Computed values

crystal; space group; case; method; result
ordered In0.5Ga0.5S; P2_1/m; -; r2SCAN+rVV10; mh* (harmonic average over directions) 0.600 m0
MgPb2S3SnTe; P-1; -; r2SCAN; mh* (harmonic average over directions) 0.244 m0
AsO6PSc2; R3m; -; PBEsol; "mh* (harmonic average over directions) 4.300 m0; modulus of rigidity (Hill average) 27.92 GPa; VRH-averaged elastic modulus E 76.03 GPa; elastic constant C11 182.1 GPa; elastic constant C12 114.1 GPa; elastic constant C13 60.27 GPa"
Ba2F6Pb; Immm; -; r2SCAN+SOC; mh* (harmonic average over directions) 3.149 m0
Cs2CaZn2Se4; C2/m; -; r2SCAN+SOC; mh* (harmonic average over directions) 0.677 m0
Be2MgTe3; Cc; -; mBEEF; mh* (harmonic average over directions) 0.365 m0
PtS3Se7Sn4; Cm; free-standing 2D crystal, N = 2 layers; r2SCAN+rVV10; mh* (harmonic average over directions) 0.520 m0
ordered BaSn0.5Si0.5S3; C2; -; mBJ; "mh* (harmonic average over directions) 1.758 m0; median of the energy distribution of optical transitions 7.197 eV"